Simulation summary

- wadsleyite (dimagnesium silicate) [Imma], Ti at the Mg position (site 1 of 3), 1 out of 8: PBEsol+SOC total magnetic moment per cell 2 Bohr magnetons, largest local magnetic moment (spin contribution) 1.516 Bohr magnetons, maximum absolute local orbital moment 0.033 Bohr magnetons
- thortveitite-type scandium digermanate [C2/m], W at the Sc position, 1 out of 8: DFT-r2SCAN total magnetic moment per cell 3 Bohr magnetons